Computed values

BEEF-vdW gives a neutral arsenic-on-antimony antisite (next to 3 Al and 1 Ga) in Al3 As4 Ga3 Sb2 in P3m1 (vs. pure elements, 48 atoms/cell) (remark: doubtful: it includes the strain energy of another functional's geometry) a formation energy of -1.0 eV. HSEsol gives a film with its surfaces parallel to the (110) planes of Ni4 Pd1 (slab thickness ca. 8 Å, Miller indices {210} in the underlying cubic lattice, Co substitution at the outermost Ni positions) a magnetic moment per atom of 1.0 μB/atom. PBEsol+DMFT predicts that Sc2CoAs in Amm2 has a largest persistent d-electron local moment in the paramagnet of 0.260 μ_B, a largest equal-time local magnetic moment of any d shell of 1.443 μ_B and an effective mass enhancement of 1.346. PET-OMat-S (machine-learned potential) gives Ba substituting for Ce (21-fold site) in CeNiB4 in I4/mmm (1 in 4) a substitution energy E_sub of 3.4 eV. r2SCAN+rVV10 gives a cobalt atom occupying an iron lattice site in Fe1 O6 Sc2 Sr1 in R-3 (site fraction 1/4) an average DOS within approximately ±0.4 eV of the Fermi level of 0.158 states/eV per atom, a near-E_F spin polarization of 62.84 %, a M_tot per cell of 15 μ_B and a largest local spin magnetic moment μ_spin of 3.074 μ_B. HSE06+D3(BJ) gives Zr2Te5S in Pm a computed energy gap of 0.0 eV. PET-OMat-S (machine-learned potential) predicts that As1 Cd2 I1 Mg2 Se2 in P1 has a volume per atom of 31 Å^3/atom. DFT (LDA) gives a film with its surfaces parallel to the (110) planes of Te4 Ti1 (roughly 14 angstroms thick) a work function of 4.5 eV. rVV10 gives a sheet of Ta2W2MoS10 in Cm (2 layers) a work function of 5.8 eV. DFT-PBEsol predicts that an aluminum atom occupying a scandium lattice site in O8 Sc1 Si2 Ta1 in I-4 (site fraction 1/4) has a computed maximum gap around the Fermi energy of 3.627 eV and a computed electronic gap between occupied and empty levels of 3.627 eV. DFT-HSE06 predicts that the (111) surface plane of ordered Mg2Si0.25Sn0.75 in Pm-3m (thickness t = 3.8 Å) has a mean nearest-neighbour distance of 2.771 Å, a z_max − z_min of the slab's atomic positions of 1.570 Å and a minimum distance between any two atoms of 2.739 Å. DFT-PBEsol gives a germanium atom occupying a gallium lattice site (site 1 of 3) in Ga4 La2 Pd1 Rh3 in C222 (site fraction 1/12) an average DOS within approximately ±0.4 eV of the Fermi level of 0.646 states/eV per atom. DFT-r2SCAN gives C1 N3 Zr4 in P4/mmm an average DOS within approximately ±0.4 eV of the Fermi level of 0.288 states/eV per atom. DFT-r2SCAN gives S substituting for N (site 2 of 2) in orthorhombic ZnSiN2 in Pna21 (1 in 16) a unit-cell edge length a of 5.339 Å, a lattice constant b of 6.359 Å, a cell length c of 5.101 Å, an average of the 2 shortest interatomic distances from the doping site of 2.165 Å and a ΔV/V (per-atom volumes) of 5.329 %. DFT-PBEsol predicts that the (101) surface plane of VO2(R) (thickness t = 4.8 Å) has a computed energy gap of 0.0 eV. As measured, bulk VO2 (P21/c) has an optical gap of 0.6 eV (threshold of d-d transitions, optical absorption). HISS predicts that the (100) surface plane of Mo4 Nb2 W1 in Fmm2 (thickness t = 7.9 Å) has an average DOS within approximately ±0.2 eV of the Fermi level of 0.592 states/eV per atom. DFT-r2SCAN predicts that a zinc atom occupying a copper lattice site in Ag3 Cu1 O2 in R-3m (site fraction 1/4) has a computed electronic gap between occupied and empty levels of 0.000 eV. r2SCAN+rVV10 predicts that a neutral chlorine vacancy in Cl6 K1 V1 in F-43m (32 atoms/cell) has a M_tot per cell of 1 μ_B and a largest local spin magnetic moment μ_spin of 0.712 μ_B. DFT-r2SCAN predicts that the (100) surface of Ba2GaSnAs in P21/m (7.5 Å film) has a surface formation energy of 0.3 J/m2. MS-B86bl predicts that Ca2PdAu3In2 in P3m1 has an average DOS within approximately ±0.4 eV of the Fermi level of 0.424 states/eV per atom. r2SCAN+D3(BJ)-ATM predicts that the (11-20) surface plane of Cu1 Si1 Y1 in P63/mmc (thickness t = 4.1 Å) has a CBM depth below vacuum of 3.6 eV. DFT (LDA) predicts that the (11-20) surface of Cs2K2HgSb2 in R-3m (6.1 Å film) has an E_vac − E_VBM of 2.0 eV. DFT-HSE06 predicts that the (100) surface plane of ordered CdS0.6Te0.4 in Imm2 (thickness t = 4.3 Å) has a CBM depth below vacuum of 3.3 eV. DFT-HSE06 gives As2 Ba1 O8 Se1 in C2/m an electron effective mass m* of 0.63 m0. DFT (LDA) predicts that Ni substituting for Ir in LaTa2Ir2 in I4/mmm (25% Ni) has an average DOS within approximately ±0.4 eV of the Fermi level of 0.783 states/eV per atom. vdW-DF2 predicts that RuGeSi in P4/nmm (remark: doubtful: it includes the strain energy of another functional's geometry) has an E_form of 0.1 eV atom⁻¹. rVV10 predicts that Ge1 Pb1 Se2 in Cm has a computed energy gap of 0.3 eV. HSE03 gives the (11-20) surface plane of Al5 Cu1 Ni2 in R3m (thickness t = 4.2 Å) a work function of 4.4 eV. DFT-PBEsol gives Br6 Li2 U1 in C2/m an E_form of -1.5 eV atom⁻¹. r2SCAN+D3(BJ) gives a cadmium atom occupying an indium lattice site (site 1 of 5) in ordered In0.625Ga0.375Te0.25Se0.75 in P1 (site fraction 1/10) a unit-cell edge length a of 4.028 Å, a lattice constant b of 8.611 Å, a cell length c of 13.89 Å, an average of the 4 shortest interatomic distances from the doping site of 2.678 Å and a ΔV/V (per-atom volumes) of -0.900 %. DFT-PBEsol predicts that a film with its surfaces parallel to the (001) planes of Au1 Ca4 Pt1 (film thickness ~11 Å, plane indexed on the ordered lattice) has an average DOS within approximately ±0.2 eV of the Fermi level of 0.649 states/eV per atom. DFT-PBEsol gives the (110) surface of Zr2NbBi in P4/mmm (7.8 Å film) a surface formation energy of 1.4 J/m2.